DFT results

Q: What does LDA give for RbSrCO3F (space group P-6m2) (+1% biaxial strain in the (10-10) plane)?
A: The strain energy Es is 0.960 meV per atom and the average in-plane stress (tensile positive) is 1.105 GPa.